First-principles data

As measured, unstrained SiC (24R, R3m) has a band gap of 2.73 eV. 24R-carborundum ((0001)-plane biaxial strain: +2%) was studied in vdW-DF, where its computed bandgap energy equals 1.88 eV.